First-principles data

β-Si3N4(0001) (NH2: 6.0/nm², NH: 6.0/nm²), reaction N-H* + SiMe(OMe)3 → N-SiMe(OMe)2* + MeOH (first ligand exchange), 1.50 nm² cell by HSE06-D3(BJ)//r2SCAN+rVV10 => calculated electronic gap of the thin slab model with its surface states prior to the reaction step 4.14 eV, E_HOMO − E_vac of the slab before the reaction step -4.87 eV, pre-reaction slab LUMO (vs. vacuum) -0.73 eV, calculated band gap Eg of the thin slab with surface states at the transition-state geometry 4.24 eV, calculated HOMO–LUMO gap of the thin slab after reaction (including surface states, any gaseous by-product removed) 4.13 eV, E_HOMO (slab, vs. vacuum, after reaction, any gas product removed) -4.82 eV
clean Si(001)-2×1, reaction SiHCl3(g) → SiCl3* + H* (dissociative adsorption) at facing atoms of two dimer rows (bare Si and bare Si), 2.36 nm² cell by HSE06-D3(BJ)//r2SCAN+rVV10 (remark: a bare dimer is flat rather than buckled in some state; its k-points omit Γ, so the gap may be too wide) => calculated electronic gap of the thin slab model with its surface states prior to the reaction step 0.94 eV, E_HOMO − E_vac of the slab before the reaction step -5.49 eV, pre-reaction slab LUMO (vs. vacuum) -4.55 eV, calculated band gap Eg of the thin slab with surface states at the transition-state geometry 0.69 eV, calculated thin-slab band gap including surface states with the products adsorbed 0.89 eV
2×1-reconstructed silicon (001) surface passivated with hydrogen, reaction GeH3(g) + H* → GeH4(g) (abstraction by a radical) at a surface Ge atom next to Ge, 2.36 nm² cell by HSE06-D3(BJ)//r2SCAN+rVV10 (remark: its k-points omit Γ, so the gap may be too wide) => calculated electronic gap of the thin slab model with its surface states prior to the reaction step 2.42 eV, E_HOMO − E_vac of the slab before the reaction step -5.61 eV, pre-reaction slab LUMO (vs. vacuum) -3.19 eV, calculated HOMO–LUMO gap of the thin slab after reaction (including surface states, any gaseous by-product removed) 1.38 eV, E_HOMO (slab, vs. vacuum, after reaction, any gas product removed) -5.30 eV, energy of the slab's lowest unoccupied state relative to the vacuum level after reaction and removal of any gas-phase product -3.92 eV
α-cristobalite SiO2(101) with 4.9 Cl per nm², etch step (*O)3SiCl + HF(g) → (*O)2SiClF + *OH (HF breaking the Si-O back bond), 1.63 nm² cell by r2SCAN+rVV10 => calculated thin-slab bandgap (before the etch step, surface states included) 6.80 eV, calculated energy gap Eg of the thin slab with its surface states at the transition state 6.25 eV, calculated band gap of the thin slab with adsorbed products, including surface states 6.68 eV
clean InP(110) surface, reaction PH2C(CH3)3(g) → PHC(CH3)3* + H* (dissociative adsorption; PHC(CH3)3 goes to the In atom and H to the P atom) at two top atoms that face each other across a trough (bare In and bare P), 1.47 nm² cell by r2SCAN+rVV10 (remark: its k-points omit Γ, so the gap may be too wide) => calculated electronic gap of the thin slab model with its surface states prior to the reaction step 1.96 eV, calculated band gap Eg of the thin slab with surface states at the transition-state geometry 1.84 eV, calculated thin-slab band gap including surface states with the products adsorbed 1.71 eV
AlN(0001) (top-layer Al sites: 75% Al-OH, 25% Al-H2O), etch step *Al + *OH + HCl(g) → *Al-Cl + H2O(g) (HCl turning OH into H2O), 1.00 nm² cell by HSE06-D3(BJ)//r2SCAN+rVV10 (remark: one edge is a state of the slab's back; the polar slab has an unscreened field; the surface is metastable, as it has a lower form) => calculated thin-slab bandgap (before the etch step, surface states included) 4.01 eV, E_HOMO − E_vac of the slab before reaction -7.56 eV, E_LUMO (slab, before reaction, vs. vacuum) -3.55 eV
fluorine-passivated Ge(100)-2×1 surface with one fluorine atom on each dimer atom, etch step (*Ge)2(*GeF)GeF + H2O(g) → (*Ge)2GeF(OH) + *GeHF (H2O breaking the Ge-Ge dimer bond), 1.28 nm² cell by HSE06-D3(BJ)//r2SCAN+rVV10 (remark: its k-points omit Γ, so the gap may be too wide) => calculated thin-slab bandgap (before the etch step, surface states included) 1.74 eV, E_HOMO − E_vac of the slab before reaction -7.59 eV, E_LUMO (slab, before reaction, vs. vacuum) -5.85 eV, calculated band gap of the thin slab with adsorbed products, including surface states 1.78 eV
bare (0001) surface of α-Al2O3, etch step COF2(g) → COF (on 1 Al and 1 O) + F (on 1 Al), with the surface's Al-Al, Al-O and Al-O parted (COF2 breaking its C-F bond), 1.37 nm² cell by HSE06-D3(BJ)//r2SCAN+rVV10 => calculated thin-slab bandgap (before the etch step, surface states included) 6.16 eV, E_HOMO − E_vac of the slab before reaction -7.43 eV, E_LUMO (slab, before reaction, vs. vacuum) -1.28 eV, calculated energy gap Eg of the thin slab with its surface states at the transition state 5.90 eV, calculated band gap of the thin slab with adsorbed products, including surface states 6.03 eV